Within vdW-DF-C09, TiBr3 (R-3) is found to have an average DOS within approximately ±0.4 eV of the Fermi level of 0.671 states/eV per atom, a spin polarization near the Fermi level of 92.46 % and a maximum spin magnetic moment on a single atom of 0.963 μ_B. InAl2 (P-3m1) was studied in PBEsol, where its volume equals 19.6 Å³/atom.